Computed values

Compound & Space group & Case & Theory & Remark & Result \\
\hline
ZnRuMnV & F-43m & point defect Al_Zn, 1 in every 8 substituted & BEEF-vdW & doubtful & N(E) within ~0.4 eV of EF 0.726 states/eV per atom; spin polarisation of the electronic states near the Fermi level -63.10 %; net spin magnetisation per cell 14.66 μB; largest single-site spin moment (m_max) 2.529 μB \\
AlCr2VB4 & Pmmm & point defect Va_Al^{0}, simulation box of 32 atoms & r2SCAN & - & N(E) within ~0.4 eV of EF 0.480 states/eV per atom \\
CuPtTe4 & P2/m & point defect Vac_Cu^{0}, simulation box of 48 atoms & r²SCAN+SOC & - & N(E) within ~0.4 eV of EF 0.479 states/eV per atom \\
Ru2LaBaGe2 & P4mm & point defect Ni_Ru, 1 in every 8 substituted & SOGGA & - & N(E) within ~0.4 eV of EF 0.698 states/eV per atom \\
Sc4Te4Se & P-1 & - & PBEsol & - & N(E) within ~0.4 eV of EF 0.438 states/eV per atom \\
Ir2RuZr & P4/mmm & - & r2SCAN & - & N(E) within ~0.4 eV of EF 0.919 states/eV per atom \\
GaPtSr & P6_3/mmc & point defect Hg_Ga, 1 in every 8 substituted & PBEsol & - & N(E) within ~0.4 eV of EF 0.539 states/eV per atom \\
Ga2Ti5N3 & R-3m & - & BEEF-vdW & - & N(E) within ~0.4 eV of EF 0.474 states/eV per atom \\